First-principles data

Compound, Space group, Case, Method, Remark, Result
(10-11)-oriented SrCa8Bi6 surface, R-3, 14.8 Å slab, vdW-DF3-opt1, -, CBM depth below vacuum 3.11 eV
Sc6Sn2O, Fm-3m, -, MS-PBEl, -, electronic density of states near the Fermi level (within about 0.2 eV) 1.217 states/eV per atom
Ga6P2As3Sb, Pm, "Si_Ga (next to 1 As and 3 P), on 1 of 12 sublattice sites", PET-OMat-S (machine-learned potential), -, substitution energy 1.17 eV
(010)-oriented RuRh2Co2Al5 surface, Cm, 6.2 Å slab, HSE06, -, work function Φ 4.69 eV
LaPtGa2Al4, P4/mmm, -, r²SCAN+rVV10, -, electronic density of states near the Fermi level (within about 0.4 eV) 0.201 states/eV per atom
Y2HfIr3, P4/mmm, "neutral Ir vacancy (12-fold site), 24-atom cell", HISS, -, electronic density of states near the Fermi level (within about 0.4 eV) 0.347 states/eV per atom
Mg2GaSbN4, Pmn21, "Pb substituting for Ga, 1 in 4", HSE06, -, theoretical maximum gap around the Fermi energy 1.821 eV; theoretical E_LUMO − E_HOMO 0.000 eV
cubic cadmium peroxide, -, "N_O, on 1 of 16 sublattice sites", r2SCAN, -, net spin magnetization integrated over the cell 1 μ_B; largest single-site spin moment (m_max) 0.395 μ_B
CsHPtF6, C2, "Ga_Pt, on 1 of 4 sublattice sites", BLYP, doubtful: it includes the strain energy of another functional's geometry, substitution energy -3.76 eV
Sb2SeTe2, P-1, "neutral Sb_Te (site 1 of 3), 30-atom supercell, referenced to the pure elements", r²SCAN+D3(BJ), -, ΔEf 0.82 eV
(001)-oriented MgPd2Ag6 surface, C2/m, 12.0 Å slab, PBEsol, -, work function Φ 4.61 eV
C54 TiSi2, Fddd, "In substituting for Ti, 1 in 12", r²SCAN+SOC, -, electronic density of states near the Fermi level (within about 0.4 eV) 0.346 states/eV per atom